formula & system & method & remark & bond length of the newly formed Cl–La bond in the product state [Å] \\
\hline
LaF3(0001) & ligand transfer F* + SiCl3(CH3) → Cl* + SiFCl2(CH3), which hands Cl to a top La atom (originally bonded to 9 F), 1.33 nm² cell & r²SCAN+rVV10 & other bonds change too & 3.05 \\